formula & space group & case & theory & remark & γ_surf [J m⁻²] \\
\hline
IrSi (iridium monosilicide) & No. 14 & (010) slab, 20.5 Å film & rev-vdW-DF2 & doubtful: it includes the strain energy of another functional's geometry & 2.3 \\
kotulskite (palladium monotelluride) & - & (10-10) slab, 10.8 Å film & DFT (LDA) & - & 0.8 \\
CaYPt2 & Fm-3m & (110) surface, 7.3 Å film & DFT-HSE06 & doubtful: it includes the strain energy of another functional's geometry & 0.9 \\
CuLaSrSe3(010) slab & No. 11 & 10.3 Å film & r2SCAN+SOC & doubtful: it includes the strain energy of another functional's geometry & 0.7 \\
Sn2CuAuPd(11-20) slab & No. 156 & 8.8 Å film & DFT-PBEsol & - & 0.8 \\
PdPtMg4Ge2(11-20) slab & No. 187 & 4.4 Å film & DFT-PBEsol & - & 1.0 \\
Sr2Pt4Si3 & I-4m2 & (100) surface, 6.2 Å film & HSEsol & doubtful: it includes the strain energy of another functional's geometry & 1.3 \\
PdNb8(001) slab & No. 69 & 20.6 Å film & PET-OMAD-S (machine-learned potential) & - & 2.4 \\
ZrS2 & P21/m & (100) surface, 14.4 Å film & HISS & doubtful: it includes the strain energy of another functional's geometry & 0.2 \\
InCdAsS(11-20) slab & No. 160 & 6.3 Å film & r2SCAN+SOC & doubtful: it includes the strain energy of another functional's geometry & 0.5 \\
RhIr2(001) slab & No. 71 & 8.1 Å film & optB86b-vdW & doubtful: it includes the strain energy of another functional's geometry & 3.5 \\
Al2BAs3 & Imm2 & (010) surface, 11.4 Å film & DFT-PBEsol & - & 1.0 \\
VNi3 & Pmmn & (001) surface, 8.7 Å film & PET-OMat-S (machine-learned potential) & - & 2.3 \\
TaTi2Ge(110) slab & No. 123 & 4.7 Å film & DFT-r2SCAN & - & 1.9 \\
MnCaF6(010) slab & No. 12 & 8.6 Å film & vdW-DF-cx & doubtful: it includes the strain energy of another functional's geometry & 0.7 \\
ordered Ga0.2Al0.8P0.8As0.2(100) slab & No. 44 & 7.8 Å film & PET-OMat-S (machine-learned potential) & - & 0.8 \\
ordered Hg0.4Zn0.6S0.8Se0.2(010) slab & No. 8 & 7.9 Å film & DFT-PBEsol & - & 0.3 \\
Ge5S2SeTe2 & Cm & (010) surface, 4.0 Å film & HISS & doubtful: it includes the strain energy of another functional's geometry & 0.1 \\
RhCr(100) slab & No. 65 & 5.7 Å film & MACE-MPA-0 (machine-learned potential) & - & 2.4 \\
RhZrHf4(110) slab & No. 123 & 4.5 Å film & PET-OMat-S (machine-learned potential) & - & 1.4 \\
Ni3Si (trinickel silicide) & No. 139 & (100) slab, 8.7 Å film & MACE-MPA-0 (machine-learned potential) & - & 2.5 \\
CuPtW(100) slab & No. 129 & 5.5 Å film & DFT (LDA) & doubtful: it includes the strain energy of another functional's geometry & 2.7 \\
CdZnO2 & Pna21 & (010) surface, 13.7 Å film & HSEsol & doubtful: it includes the strain energy of another functional's geometry & 1.0 \\
Zr6CN2 & P-31m & (10-10) surface, 9.8 Å film & SOGGA & doubtful: it includes the strain energy of another functional's geometry & 2.2 \\
La2CaTe3(10-10) slab & No. 164 & 3.9 Å film & DFT-HSE06 & doubtful: it includes the strain energy of another functional's geometry & 0.9 \\
NbTaN(010) slab & No. 11 & 7.7 Å film & TM & doubtful: it includes the strain energy of another functional's geometry & 3.1 \\
NiBaGe2(11-20) slab & No. 166 & 14.2 Å film & MACE-MPA-0 (machine-learned potential) & - & 0.6 \\
SnNi2LaP(100) slab & No. 129 & 6.4 Å film & DFT-HSE06 & doubtful: it includes the strain energy of another functional's geometry & 1.1 \\
Ga5Co4Fe(110) slab & No. 123 & 8.0 Å film & DFT-HSE06 & doubtful: it includes the strain energy of another functional's geometry & 0.4 \\
ZnAgPdBa(11-20) slab & No. 160 & 4.5 Å film & MACE-MPA-0 (machine-learned potential) & - & 0.6 \\
Al2TeSe4 & I4/m & (100) surface, 11.2 Å film & DFT (LDA) & doubtful: it includes the strain energy of another functional's geometry & 0.3 \\
MgBeCd2Te4 & Cm & (010) surface, 6.6 Å film & DFT-PBEsol & - & 0.3 \\